| Crystal | Symmetry | Theory | Result |
|---|---|---|---|
| Cs6CdGe8 | Fmm2 | HSE06 hybrid DFT | magnetic moment 0.00 μB per atom |
| Sr$_2$Ga$_3$Si$_4$ | Ibam, #72 | r2SCAN meta-GGA | formation energy -0.30 eV per atom |